Calculated properties

[r2SCAN] ordered Ge0.75Si0.25O2 (Immm, No. 71): DOS effective mass of electrons mde = 0.32 m0, hole density-of-states effective mass = 1.36 m0, minimum energy separation to the next conduction band for states near the CBM = 2.23 eV, minimum directional electron effective mass = 0.27 m0, heaviest principal electron mass = 0.35 m0, absolute CBM offset between spin channels = 0.00 eV